DFT results

formula, symmetry, method, result
cubic La3In5O12, "Ia-3d, no. 230", DFT (r2SCAN), pressure derivative of the band gap 25.8 meV/GPa; theoretical volume deformation potential of the band gap a_V -3.40 eV; theoretical logarithmic volume derivative of the minimum direct bandgap -3.40 eV; bulk modulus 132 GPa
triclinic C18H24CdN10O6, "P-1, no. 2", r²SCAN+rVV10, pressure derivative of the band gap -112 meV/GPa; theoretical volume deformation potential of the band gap a_V 1.84 eV; theoretical logarithmic volume derivative of the minimum direct bandgap 1.65 eV; bulk modulus 16.4 GPa
La2PdScO6, C2/m, DFT (r2SCAN), "pressure derivative of the band gap -6.6 meV/GPa; theoretical volume deformation potential of the band gap a_V 0.98 eV; theoretical logarithmic volume derivative of the minimum direct bandgap 0.66 eV; normalized volume derivative of the magnetic moment, (V/M)(dM/dV) 0.19; bulk modulus 148 GPa"
orthorhombic Ag2SnTeS2, "Imm2, no. 44", r²SCAN+rVV10, pressure derivative of the band gap 16.5 meV/GPa; theoretical volume deformation potential of the band gap a_V -0.85 eV; theoretical logarithmic volume derivative of the minimum direct bandgap -0.85 eV; bulk modulus 51.6 GPa
CaAu2F12, C2, r²SCAN+rVV10, pressure derivative of the band gap -69.9 meV/GPa; theoretical volume deformation potential of the band gap a_V 1.38 eV; theoretical logarithmic volume derivative of the minimum direct bandgap 1.56 eV; bulk modulus 19.7 GPa
monoclinic Li4Sr3Si2N6, "C2/m, no. 12", DFT (r2SCAN), pressure derivative of the band gap 9.2 meV/GPa; theoretical volume deformation potential of the band gap a_V -0.90 eV; theoretical logarithmic volume derivative of the minimum direct bandgap -0.97 eV; bulk modulus 97.4 GPa
hexagonal GeSb2Te4, -, r²SCAN+rVV10, pressure derivative of the band gap -149 meV/GPa; theoretical volume deformation potential of the band gap a_V 4.81 eV; theoretical logarithmic volume derivative of the minimum direct bandgap 6.92 eV; bulk modulus 32.4 GPa
monoclinic Li(XeF2)3(AsF6), "P2_1, no. 4", r²SCAN+rVV10, pressure derivative of the band gap -48.4 meV/GPa; theoretical volume deformation potential of the band gap a_V 0.70 eV; theoretical logarithmic volume derivative of the minimum direct bandgap 0.51 eV; bulk modulus 14.4 GPa